Calculated properties

compound	space group	case	method	surface energy [J/m2]
manganese iron nitride Mn2FeN3	#15	(1 0 0) facet	DFT (r2SCAN)	1.2
Ti3Al2N2	R-3m	(10-17) surface	r2SCAN+rVV10	1.6